PET-OMAD-S+D3(BJ) (machine-learned potential) predicts that Hf₂S₆Sn [P1̄] has a mean atomic volume of 20.7 A^3/atom.
SevenNet-l3i5 (machine-learned potential) predicts that Mg₂N₃P₅Si₄Zn₂ [P1] has a mean atomic volume of 16.3 A^3/atom.